Simulation summary

clean monoclinic HfO$_{2}$(001) slab, F atom (bonded to S, and to Hf of the surface) of intact adsorbed SF6, surface concentration Γ = 0.95 nm⁻² | r2SCAN+rVV10 (remark: the surface is metastable, as it has a lower form) | fluorine–sulfur bond length: 1.64 Å | F(adsorbate)-Hf(surface) bond distance: 2.47 Å | z coordinate relative to the highest non-hydrogen atom of the slab without adsorbate: 1.0 Å